Computed values

Task: estimate the optB88-vdW result for strontium-site calcium (14-fold site) in Bi$_{2}$Sr$_{5}$O$_{2}$ in P4/mmm (1 in 20) (remark: doubtful: it includes the strain energy of another functional's geometry).
Answer: substitutional energy -0.21 eV

Q: What does PBEsol give for Cd5S4Se in I-4?
A: The volume is 25.3 Å^3/atom.

Q: What does MS-B86bl give for cobalt-site iron (site 1 of 2) in NiCo$_{3}$Si$_{8}$ in P4/mmm (1 in 12)?
A: The mean density of states in a window of roughly ±0.4 eV centred on E$_{F}$ is 0.299 states/eV per atom.

Q: What does HSE06+D3(BJ) give for a neutral Sn vacancy (next to 6 S) in HfSn3S6Se2 in Pm (24-atom cell, from the pure elements) (remark: doubtful: it includes the strain energy of another functional's geometry)?
A: The formation energy E$_{f}$ is 4.02 eV.

Q: What does HSE06 give for WCoMg$_{2}$O$_{6}$ in R3?
A: The lattice parameter a is 5.134 angstrom and the c lattice constant is 13.90 angstrom.

Q: What does HSE06 give for Sr substituting for Y in LaYOs4 in F-43m (1 in 4)?
A: The mean density of states in a window of roughly ±0.4 eV centred on E$_{F}$ is 0.782 states/eV per atom.

Q: What does PBEsol give for AuAsTe in Pnma?
A: The heat of formation is 0.06 eV per atom.

Task: estimate the r2SCAN result for a neutral O vacancy (next to 2 Ga and 4 Mg) in Mg6CuGaO8 in P4/mmm (32-atom cell).
Answer: average nearest-neighbor outward relaxation at the defect site -0.022 angstrom and largest displacement of a host atom 0.472 angstrom